First-principles data

HSE06 gives the (100) face of cesium tetrafluoroarsenate(III) (CsAsF₄) in C2 (t_film = 15.2 Å) an ionization energy of 7.7 eV.
GGA-PBEsol predicts that the (010) face of Ga₃Ni₂Ca₃ in C2/m (t_film = 6.1 Å) has a density of states within about 0.2 eV of the Fermi level of 0.565 states/eV per atom.
GGA-PBEsol gives the (010) face of AlIn₅As₃Sb₃ in Amm2 (t_film = 8.6 Å) a work function of 4.4 eV.
HSE06+D3(BJ) gives NiPtS₄ in P1̄ a calculated band gap of 0.0 eV.
HSE06 gives NbZr₃HfN₅ in R3m a density of states within about 0.4 eV of the Fermi level of 0.280 states/eV per atom.
HSE06 predicts that the (010) face of MoWLa₂C₃ in Cm (t_film = 5.1 Å) has a work function of 2.8 eV.
PET-MAD-S 1.6 (machine-learned potential) predicts that CuCs₂Fr₂Br₃ in Cmmm has a formation energy of -1.4 eV per atom.
PET-OMat-S (machine-learned potential) predicts that the point defect V_Se⁰ in Sn₂PbSSe₂ in I4/mmm (vs. pure elements, 30 atoms/cell) has a formation energy of 1.9 eV.
HSE06 gives the (110) face of ZnAg₂La₃ in P4/mmm (t_film = 10.6 Å) (remark: doubtful: it includes the strain energy of another functional's geometry) a surface energy of 0.8 J/m².
SCAN predicts that GaAlSrS₄ in I222 (remark: doubtful) has an electron effective mass of 0.55 electron masses.
HSE06 predicts that the point defect S_F in MnTl₂MgF₆ in Fm3̄m (1 in every 18 substituted) has a calculated gap between filled and empty levels of 0.000 eV and a largest spin moment on one atom of 4.646 μB.
r²SCAN gives a neutral Cu-on-Mg antisite (13-fold site) in Mg4IrCu in P4/mmm (24-atom cell, from the pure elements) a formation energy of 0.9 eV.
r2SCAN+rVV10+SOC gives RbInP in C2/m an electron effective mass of 0.33 electron masses.
PET-OMat-S (machine-learned potential) gives the (11-20) surface of Al2BPAs2 in P3m1 (7.5 Å film) a surface energy of 0.4 J/m².
HSE06 gives the point defect Sc_Sr in Sr₂BaS₃ in Immm (1 in every 10 substituted) a substitution energy of 1.8 eV.
r²SCAN gives the (001) surface of Zr6NO2 in Pnnm (4.9 Å film) a surface energy of 1.8 J/m².